crystal, space group, case, functional, remark, "dislocation core energy per unit line length, r_0 = b, averaged over two dissimilar cores [eV/Å]", "average dislocation energy per unit length for two non-identical cores, core and elastic terms included [eV/Å]"
aluminum arsenide, F-43m, "non-dissociated screw dislocation, Burgers vector 1/2⟨110⟩, line along ⟨110⟩, lowest core structure found, dipole array with cores 19 Å apart", DFT (r2SCAN), "not checked against measurements; a split core, whose energy depends on the cell; the lowest core is split in two, so its energy depends on the cell", 0.426, 0.788